1. Rh₃In in Pmmn, (001)-oriented surface, 9.5 Å film: optB88-vdW vacuum work function 4.57 eV
2. MgCu₂SiSe₃Te in Cm: HISS CBM effective mass 0.19 mₑ